DFT results

zinc on the hafnium site near the interface of a-HfO$_2$ on a-InGaZnO$_4$, layer: amorphous HfO$_2$, distance from interface 2: 0.5 Å, bonded atoms: 8 O
functional: r²SCAN
remark: one site in one model; shallow levels aren't counted; includes a wider rearrangement of the stack
stable charge state q at E$_F$ = E$_V$ (amorphous InGaZnO$_4$): 2 e
stable defect charge for the Fermi level at the bottom of the conduction band of amorphous InGaZnO$_4$: -2 e

N_O close to the interface of the a-SiO$_2$/a-InGaZnO$_4$ heterostructure, model no. 2, z = 3.5 Å into amorphous InGaZnO$_4$, with z = 0 at interface 1
functional: HISS
remark: one site in one model; shallow levels aren't counted; the defect moves or rebonds away from this site; includes a wider rearrangement of the stack
stable charge state q at E$_F$ = E$_V$ (amorphous InGaZnO$_4$): 7 e